- CuAl2O4 (I41/amd, no. 141), point defect Zn(Cu), 1-in-4 replacement: rev-vdW-DF2 (remark: doubtful: it includes the strain energy of another functional's geometry) substitutional energy -2.6 eV
- SrCdAsI (R-3m, no. 166): HSE06+D3 calculated bandgap 1.4 eV
- CsCoF3 (P63/mmc, no. 194): r2SCAN+SOC magnetic moment per atom 0.6 Bohr magnetons per atom
- Mg2CrCo3S8 (R-3m, no. 166), neutral point defect Cr(Co), 28-atom supercell, referenced to the pure elements: GGA-PBEsol (remark: not the ground state) formation energy -0.6 eV
- Ti5AuIn4 (P4/mmm): GGA-PBEsol V/N 18 Å³ per atom
- Sc4AuCu2Ga (R-3m, no. 166), point defect Pt(Au), 1-in-4 replacement: GGA-PBEsol near-Fermi-level density of states (DOS, window half-width ≈ 0.4 eV) 0.746 states/eV per atom
- PuRu (Pm-3m), (110) surface, 11.7 Å film: GGA-PBEsol (remark: doubtful) average nearest-neighbor distance ⟨d_NN⟩ 2.773 angstrom, geometric slab thickness excluding atomic radii 9.617 angstrom, closest atom–atom distance 2.625 angstrom
- MnPdP (P4/nmm), (100) surface, 3.6 Å film: r²SCAN calculated bandgap 0.0 eV
- Pt2AuCu (R-3m, no. 166), (11-20) surface, 12.4 Å thin film: r2SCAN+D3(BJ) (remark: doubtful) near-Fermi-level density of states (DOS, window half-width ≈ 0.2 eV) 0.682 states/eV per atom
- Sr2SnO4 (Cmce, no. 64), point defect Sc(Sn), doped with 16.7% scandium: r²SCAN unit-cell parameter a 5.717 angstrom, cell parameter along the b axis 12.55 angstrom, lattice parameter c 5.806 angstrom, average distance from the impurity site to the 6 nearest atoms 2.075 angstrom, atomic volume change ΔΩ/Ω_0 0.100 %
- Ti2GaN MAX phase, point defect Pb(Ti), 1-in-16 replacement: DFT-LDA (remark: doubtful: it includes the strain energy of another functional's geometry) substitutional energy 5.5 eV
- ZrO2 (C2/m, no. 12), (010) surface, 16.3 Å thin film: HISS+SOC valence band maximum below the vacuum level 8.1 eV